DFT results

Within optB88-vdW, AuNi2InSn4 in P-3m1 (-1% biaxial strain in the (11-20) plane) is found to have a calculated band gap of 0.00 eV.
ordered Cd0.625Hg0.375S in #156 (+1.6% biaxial strain in the (11-20) plane) was studied in LDA (remark: doubtful: the gap is so narrow that the bands may be crossed or inverted), where its calculated band gap equals 0.04 eV.
CoNi2Ag3In6 in #6 was studied in HSE06, where its calculated band gap equals 0.00 eV.
ordered MoS0.5Se1.5 in #1 was studied in HSE06, where its calculated band gap equals 0.00 eV.
Within r²SCANh, In3GaAl2As6 in #8 (+2.4% biaxial strain in the (001) plane) is found to have a calculated band gap of 1.01 eV.
AgCu3Zn4 in #123 (+0.75% uniaxial strain along [001]) was studied in r²SCAN+D3(BJ), where its calculated band gap equals 0.00 eV.
Cr3Ni2 in #123 was studied in PBEsol (remark: doubtful), where its calculated band gap equals 0.00 eV.
CdBi2S4 in #12 was studied in RS-DDH, where its calculated band gap equals 1.90 eV.